DFT results

Within r2SCAN+D3(BJ)-ATM+SOC, a neutral Mo self-interstitial (Mo_i) in orthorhombic WTiMo2S8 (Pmm2, #25) (periodic cell with 24 atoms) (remark: doubtful: the cells may differ in a second way, such as a distortion that only some of them made, so their differences needn't come from the stated change) is found to have a density of states within about 0.4 eV of the Fermi level of 0.296 states/eV per atom.
The (101) surface of Nb5IrRh4 (P4/mmm) (11.2 Å film) was studied in r2SCAN+D3(BJ), where its surface energy equals 3.16 J/m².
Within PBEsol, rhombohedral CdAlSbSe (R3m, #160) is found to have an elastic constant C13 of 32.09 GPa, an elastic constant C33 of 95.45 GPa, an elastic constant C44 of 19.09 GPa, a Poisson's ratio (Hill average) of 0.312, a longitudinal speed of sound in a polycrystal of 4.060 km/s and a transverse speed of sound in a polycrystal of 2.123 km/s.
Within PBEsol, a neutral Zr vacancy in Zr3N2 (R-3c) (30-atom cell) is found to have a density of states within about 0.4 eV of the Fermi level of 0.533 states/eV per atom.